Simulation summary

We ran DFT-HSE06 on RbLi2BrCl2 in Immm and found that its calculated band gap is 6.09 eV.

When the (001) surface plane of tetragonal CaMg4Pd2 in P42/mnm, no. 136 (8.8 Å thick film) is calculated with r2SCAN+rVV10 (remark: doubtful), the density of states within about 0.2 eV of the Fermi level is 0.553 states/eV per atom.

We ran DFT-PBEsol on a Ca_V center in orthorhombic zinc orthovanadate in Cmce, no. 64 (1-in-4 replacement) (remark: doubtful) and found that its substitution energy is 5.90 eV.

When a Sb_Te center (site 3 of 3) in trigonal ZrMoSeTe3 in P3m1, no. 156 (1-in-12 replacement) is calculated with rVV10, the substitution energy is 1.14 eV.

We ran DFT-HSE06 on Mg4Pb4Te3SSe4 in P1 and found that its hole mass (harmonic mean over directions) is 0.414 m_e and its energy of mixing from MgPbSSe and MgPbTeSe in the C2/m structure is 6.395 meV/atom.

We ran DFT-HSE06 on Ti substituting for Si (site 1 of 2) in 4H-SiC in P63mc (6.25% Ti) and found that its lattice constant a is 3.091 Å, its lattice constant c is 10.10 Å, its mean distance from the doped site to its 4 nearest neighbours is 1.989 Å and its change in volume per atom is 1.623 %.

We ran DFT-PBEsol on a Mg_Ca center in rhombohedral CaScS2 in R-3m, no. 166 (1-in-7 replacement) and found that its density of states within about 0.4 eV of the Fermi level is 0.401 states/eV per atom.

We ran BLYP on the (100) surface of TaIr8 in I4/mmm (8.2 Å film) and found that its density of states within about 0.2 eV of the Fermi level is 1.190 states/eV per atom.

When a neutral Pt vacancy in PtNiCu2 in P4/mmm (32-atom cell) is calculated with DFT-r2SCAN, the density of states within about 0.4 eV of the Fermi level is 0.966 states/eV per atom, the spin polarisation near the Fermi level is -2.04 %, the net spin moment of the cell is 1.439 μB and the largest spin moment on one atom is 0.658 μB.

We ran rVV10 on monoclinic titanium dibromide in C2/m, no. 12 (remark: doubtful: the gap is so narrow that the bands may be crossed or inverted) and found that its calculated smallest direct gap is 0.205 eV.

We ran DFT-r2SCAN on a neutral O interstitial in LiAcSbH in P3m1 (32-atom cell) and found that its calculated widest gap near the Fermi level is 1.581 eV and its calculated gap between filled and empty levels is 1.581 eV.

When the (10-10) surface plane of hexagonal LuPtSn in P-62m, no. 189 (6.4 Å thick film) is calculated with vdW-DF2, the work function is 3.95 eV.

When a 2D form of ordered SnS0.25Se1.75 is calculated with r2SCAN+rVV10 (remark: doubtful), the electron affinity is 5.22 eV.

When a Ga_Ni center in cubic Ti2Ni in Fd-3m, no. 227 (1-in-8 replacement) is calculated with DFT-PBEsol, the substitution energy is -0.02 eV.

When the (100) surface plane of tetragonal ordered In0.2Ga0.4Al0.4P in I-4m2, no. 119 (3.9 Å thick film) is calculated with DFT-HSE06, the electron affinity is 3.47 eV.

When the (110) surface plane of tetragonal BeCdO2 in I-42d, no. 122 (6.5 Å thick film) is calculated with DFT-HSE06, the calculated band gap is 3.20 eV.

We ran r2SCAN+rVV10 on the (101) surface plane of tetragonal HfAgGe2 in P4/nmm, no. 129 (3.6 Å thick film) and found that its surface energy is 1.62 J/m².

We ran PBEsol+DMFT on CrPdPt3 in Cm and found that its calculated band gap is 0.00 eV.

We ran DFT-r2SCAN on the (11-20) surface plane of rhombohedral ordered Mg0.2Cd0.8S0.4Te0.6 in R3m, no. 160 (8.8 Å thick film) and found that its ionization potential is 5.81 eV.

We ran DFT-PBEsol on orthorhombic Sc2ZrNiCu2Al3 in Amm2, no. 38 and found that its volume is 16.0 Å³ per atom.

When the (010) surface plane of orthorhombic MnAlSi in Pnma, no. 62 (9.1 Å thick film) is calculated with DFT-PBEsol, the mean distance to the nearest neighbour is 2.450 Å, the distance between the film's outermost nuclei is 7.810 Å and the shortest distance between two atoms is 2.429 Å.

We ran DFT-HSE06 on a Fe_Ni center in rhombohedral Sc4IrNi2Cu in R-3m, no. 166 (with 25% iron) and found that its density of states within about 0.4 eV of the Fermi level is 0.444 states/eV per atom.

We ran HISS on orthorhombic ordered Ta0.75Nb0.25C in Fmm2, no. 42 and found that its calculated band gap is 0.00 eV.

We ran DFT-HSE06 on the (100) surface plane of tetragonal Rb2AsOF5 in I4mm, no. 107 (8.9 Å thick film) and found that its calculated band gap is 5.38 eV.

When a neutral Pt-on-S antisite (next to 3 Mn) in Mn3PtS8 in R-3m (24-atom cell) is calculated with DFT (LDA), the net spin moment of the cell is 18 μB and the largest spin moment on one atom is 3.028 μB.

We ran MS-PBEl on the (0001) surface plane of hexagonal RhCo3 in P63/mmc, no. 194 (8.1 Å thick film) and found that its work function is 4.79 eV.

We ran vdW-DF2 on Si substituting for As in AlAs in P42/mnm (1 in 16) (remark: doubtful: it includes the strain energy of another functional's geometry) and found that its substitution energy is 1.79 eV.

When the (010) surface plane of monoclinic aluminum niobate in C2/c, no. 15 (10.1 Å thick film) is calculated with SOGGA, the ionization potential is 6.90 eV.

When orthorhombic VNi7 in Amm2, no. 38 is calculated with DFT-r2SCAN, the lattice constant a is 4.006 Å, the lattice constant b is 4.948 Å, the lattice constant c is 8.577 Å, the density is 9.019 g/cm³, the mean distance to the nearest neighbour is 2.457 Å and the mean distance from V to its 12 nearest neighbours is 2.471 Å.

When rhombohedral AlBiS2 in R-3m, no. 166 is calculated with PET-OMAD-S (machine-learned potential), the energy of formation is -0.81 eV per atom.

We ran SG4 on Sc2Pt2Pd2ZnCd in P-4m2 and found that its density of states within about 0.4 eV of the Fermi level is 0.447 states/eV per atom.

When a neutral In vacancy in YScZnIn in F-43m (32-atom cell) is calculated with HSE12, the density of states within about 0.4 eV of the Fermi level is 0.516 states/eV per atom.